First-principles data

## Ca1 Cu2 Ge1 S4 (space group I-42m)
r2SCAN results
formation energy: -0.89 eV per atom

## Al3In2P4Sb (space group P1)
r2SCAN results
formation energy: -0.50 eV per atom

## TiAuZn2 (space group P4/mmm)
r2SCAN results
formation energy: -0.25 eV per atom

## HfSi (space group F-43m)
r2SCAN+SOC results
formation energy: 0.46 eV per atom
expt.: HfSi (Pnma): formation enthalpy = -142 kJ/mol, or -0.737 eV/atom (298 K)

## Cu1 Ti3 (space group Pm-3n)
MACE-MPA-0 (machine-learned potential) results
formation energy: -0.05 eV per atom

## ordered RbKSe0.5S0.5 (space group Pmn21)
HSE06 results
formation energy: -1.14 eV per atom

## Ir5 Pt1 (space group Cmmm)
PET-MAD-S 1.6 (machine-learned potential) results
formation energy: 0.04 eV per atom

## Cr1 F6 Ni1 (space group R-3)
PBEsol results
remark: not the ground state
formation energy: -2.15 eV per atom

## Ba5OSe4 (space group Immm)
PBEsol results
formation energy: -2.08 eV per atom

## BaLaSn2Ge2 (space group P-3m1)
HSE06 results
remark: doubtful: it includes the strain energy of another functional's geometry
formation energy: -0.61 eV per atom

## Nb1 Ru3 Si4 (space group R3)
HSE06 results
formation energy: -0.68 eV per atom

## BaPtCu (space group P-6m2)
PET-MAD-S 1.6 (machine-learned potential) results
formation energy: -0.55 eV per atom

## Ir1 Ti1 (space group Cmmm)
MACE-MPA-0 (machine-learned potential) results
formation energy: -0.86 eV per atom

## O6 Sb1 Y1 Zn2 (space group R3)
AM05 results
remark: doubtful: it includes the strain energy of another functional's geometry
formation energy: -1.91 eV per atom

## ordered Ga0.2Al0.8As0.2Sb0.8 (space group R3m)
vdW-DF3-opt1 results
remark: doubtful: it includes the strain energy of another functional's geometry
formation energy: -0.20 eV per atom

## B2 Ge1 Se4 (space group I422)
PBEsol results
formation energy: -0.08 eV per atom